Simulation summary

Formula & Symmetry & System & Functional & Remark & Result \\
\hline
monoclinic HfO2 & P21/c & C on O's site next to Sr on Hf's site, charge +2, at a 3-fold site of O, C1 symmetry, atom: the defect's C, with 2 O and 2 Hf as neighbours & r2SCAN & - & ω$_E$ (stiffest axis, all other atoms clamped) 1091 cm⁻¹; single-atom vibrational frequency along the axis of intermediate stiffness with all other atoms frozen 916 cm⁻¹; lowest vibrational wavenumber from the single-atom partial Hessian (all other atoms frozen) 571 cm⁻¹ \\
4H-SiC & P63mc & Ge on Si's site next to O on C's site, 4H polytype, charge +2, C3v symmetry, atom: the defect's O, with 3 Si and 1 Ge as neighbours & r2SCAN & - & ω$_E$ (stiffest axis, all other atoms clamped) 411 cm⁻¹; single-atom vibrational frequency along the axis of intermediate stiffness with all other atoms frozen 407 cm⁻¹; lowest vibrational wavenumber from the single-atom partial Hessian (all other atoms frozen) 397 cm⁻¹ \\
beta-Si$_3$N$_4$ & - & C substituting for N, charge 0, C3h symmetry, atom: the defect's C, with 3 Si as neighbours & RPBE at r2SCAN's lattice & - & ω$_E$ (stiffest axis, all other atoms clamped) 908 cm⁻¹ \\
alpha-quartz SiO$_2$ & - & O self-interstitial neighboring Sn substituting for Si, charge 0, C1 symmetry, atom: the defect's O, with 1 O and 1 Sn as neighbours & r2SCAN & - & ω$_E$ (stiffest axis, all other atoms clamped) 642 cm⁻¹; single-atom vibrational frequency along the axis of intermediate stiffness with all other atoms frozen 603 cm⁻¹; lowest vibrational wavenumber from the single-atom partial Hessian (all other atoms frozen) 149 cm⁻¹ \\
Si & - & substitutional Se dopant neighboring a substitutional N dopant, charge 0, C3v symmetry, atom: the defect's N, with 3 Si as neighbours & r2SCAN & a nearby empty level may soften the modes too much & ω$_E$ (stiffest axis, all other atoms clamped) 611 cm⁻¹; single-atom vibrational frequency along the axis of intermediate stiffness with all other atoms frozen 604 cm⁻¹; lowest vibrational wavenumber from the single-atom partial Hessian (all other atoms frozen) 346 cm⁻¹ \\